DFT results

SiH3CH3 on CH3-covered, Si-terminated NbSi2(10-12) (CH3 coverage 7.8 nm⁻²), 1.53 nm² cell by r2SCAN+rVV10//rev-vdW-DF2 (remark: the same calculation in rev-vdW-DF2 missed its lab check on clean surfaces; the surface itself rearranges; may include a further rebuilding of the surface) → adsorption energy (negative if bound) -0.23 eV
diamond cubic silicon, Ni–S complex (Ni_i–S_Si), charge 0, Cs symmetry by PBEsol at r2SCAN's lattice → bond length S-Ni (at the defect, 64-site cell, one k-point) 2.199 Å
O interstitial near where HfO2 meets the (0001) face of GaN, 0.3 Å into the GaN from interface 1, the Ga face, (0001), of GaN against HfO2, bonded to 1 Ga + 1 N at charge 0, bonded to 1 Ga + 2 Hf at charge -2 by HSE06 (remark: one site in one model; the defect moves or rebonds away from this site; its depth differs with its charge) → net spin moment (charge state -1) 1 μB, length of the O atom's shortest bond, to Ga (charge state -1) 1.870 Å, intrinsic atomic orbital (IAO) charge of the O atom (charge state -1) -0.76 e, largest Hirshfeld spin of one atom, on O (charge state -1) 0.44 μB
isolated slab with 6 metal-atom layers built from bulk P21/c HfO2 in the (-111) orientation, with 2 H2O taken up on each face, doped with 1 Al for Hf and 1 interstitial H per 44 Å² cell, dopants in the second cation layer by r2SCAN on r2SCAN+rVV10 geometries (remark: the same calculation in r2SCAN+rVV10 missed its lab check) → segregation energy from the film's middle (negative if favorable) -0.092 eV per Al
amorphous indium gallium zinc oxide with an atomic ratio of In:Ga:Zn = 1:1:2, Zn atom (bonded to 5 O; 3.27 Å from the defect) at an O vacancy with one H 3.1 Å away (charge -1; as H on metal; the missing O was bonded to 2 Ga and 1 Zn; the metals nearest to the vacant site are In at 1.8 Å, Zn at 2.1 Å, Ga at 2.7 Å, In at 3.0 Å and Ga at 3.1 Å) by r2SCAN (remark: such values missed their lab check; a learned potential made the glass; it may ionize in a larger cell; metals trap two of the electrons, and in HSE06 such forms are almost never as stable as charge +1) → quadrupole coupling C_Q of ⁶⁷Zn -22.5 MHz, field-gradient asymmetry η 0.40
amorphous indium gallium oxide with an atomic In:Ga ratio of 1:1, Ga atom (bonded to 5 O; 3.35 Å from the defect) at interstitial H (charge -1; as a hydroxyl; nearest metals In at 2.5 Å, In at 2.5 Å, In at 2.6 Å, In at 2.8 Å and Ga at 3.0 Å) by HSE06 on r2SCAN geometries (remark: such values missed their lab check; a learned potential made the glass; metals trap two of the electrons, and in HSE06 such forms are almost never as stable as charge +1; includes a lasting rearrangement of the glass) → quadrupole coupling C_Q of ⁷¹Ga -32.4 MHz
indium gallium zinc oxide (R3m), substitutional Mn on the Ga site (MnGa), ordered model, neutral, 4 unpaired electrons, 1e20 defects/cm³, 300 K, relaxation-time approximation by r2SCAN + T-matrix and Boltzmann transport (remark: this method missed its lab check; leaves out scattering by the defect's spin or reorientation; the real, disordered material conducts heat much less well) → phonon frequency (below which 50% of the heat is carried) 1.8 THz, phonon mean free path (below which 50% of the heat is carried) 160 nm
dinickel silicide (Pnma), Al in solid solution, rich limits set by the pure elements or spontaneous vacancies, ignoring other compounds by RPBE on r2SCAN geometries (remark: the same calculation in r2SCAN missed its lab check) → equilibrium activation energy of diffusion by Ni vacancies, from its most stable site (Ni-rich) 4.58 eV, equilibrium activation energy of diffusion by Ni vacancies, from its most stable site (Si-rich) 1.50 eV
Ta-substituted cubic SrTiO3 (Pm-3m) ([Ta] = 1.0×10²¹ cm⁻³, 6.25% of Ti sites), periodic array of neutral dopants, at the undoped r2SCAN lattice, no spin-orbit coupling by TASK on r2SCAN geometries (remark: not checked against measurements; forms that distort the whole host were lower) → Fermi level above the conduction band edge (undoped host with as many electrons in jellium) 0.140 eV
reaction Si3H8* → SiH3SiH2SiH2* + H* on Si-terminated MnP-type RhSi(011) (axes b < a < c) precovered with 4.4 CH2CHCH2 per nm², 1.58 nm² cell by r2SCAN+rVV10//rev-vdW-DF2 (remark: the same calculation in rev-vdW-DF2 missed its lab check on clean surfaces' barriers; the layer rearranges into a higher form than its reference, and a lower one may exist) → activation barrier from the adsorbed reactant 1.56 eV, energy of the transition state relative to the gas-phase reactant 1.08 eV
amorphous gallium zinc oxide with an atomic Ga:Zn ratio of 5:1, O atom (bonded to 3 Ga; 2.90 Å from the defect) at interstitial H (charge -1; as H on metal; nearest metals Ga at 1.6 Å, Ga at 2.3 Å, Ga at 2.8 Å, Ga at 2.9 Å and Zn at 3.0 Å) by r2SCAN (remark: not checked against measurements; a learned potential made the glass; usually not the lowest form at this charge; without the cell's charged background, about 0.2 eV higher per unit of positive charge; with the core hole its sign may differ) → initial-state O 1s binding-energy shift (relative to its element's mean in the defect-free film) 0.41 eV, initial-state O 1s binding-energy shift (relative to the same atom without the defect) -0.12 eV
initially bare Si0.5Ge0.5(100)-p(2×2) with buckled dimers after adsorption of 1.6 O per nm², reaction H2O(g) → O(surface) + H2(g), 1.23 nm² cell by HSE06//r2SCAN+rVV10 (remark: r2SCAN+rVV10 missed its lab check on metals; a rebuilt layer, which a real surface needn't reach; one random arrangement of the alloy) → mean reaction energy (from zero up to this coverage) -1.08 eV
4H-SiC:S (P63mc, [S] = 3.0×10²¹ cm⁻³, 6.25% of Si sites), periodic array of neutral dopants, site beside 4 C (quasi-cubic), at the undoped r2SCAN lattice, site symmetry m, no spin-orbit coupling by LAK on r2SCAN geometries (remark: not checked against measurements; one dopant per cell can't show mixed charge states) → number of free carriers per dopant in the host's bands 0.00
the reaction IrCl3* → IrCl2* + Cl* on Ir(111) precovered with 7.8 CH3 per nm², 1.03 nm² cell by rev-vdW-DF2 (remark: this method missed its lab check on clean surfaces' barriers) → activation barrier from the adsorbed reactant 0.72 eV, energy of the transition state relative to the gas-phase reactant -1.63 eV, energy of the transition state less that on the clean surface, both relative to the gas 2.71 eV
monoclinic gallium(III) oxide, substitutional C on the O site (CO), on the 4i site with 3 Ga neighbours at a mean 1.87 Å by DD-RSH-CAM (remark: a further charge may be stable) → highest stable charge 6 e
Be-for-Zr substitution in amorphous Ru50Zr50, mean over sites by RPBE on r2SCAN geometries (remark: the same calculation in r2SCAN missed its lab check; a learned potential made the glass; only 1 site gave a value; sites were chosen for an easy hop of the host's atom) → activation energy of the vacancy hop relative to Zr's own (barrier difference less binding) 0.03 eV